| Crystal | System | Method | Mean length of its Si-Ge bonds to the surface (before the kick) [Å] | Si-Cl bond length within the group (before the kick) [Å] | Total Bader charge of the group (before the kick) [e] |
|---|---|---|---|---|---|
| Cl-covered Si0.5Ge0.5(100)(2×1) (two Cl per dimer, one on each atom) | recoil ejection of SiCl from the surface, recoil group: whole SiCl, direction: outward normal, Si-Ge bonds to surface: 3, depth of group's Si below highest atom: 2.03 Å, cell: 1.22 nm², temperature: 0 K | r²SCAN | 2.41 | 2.04 | 0.29 |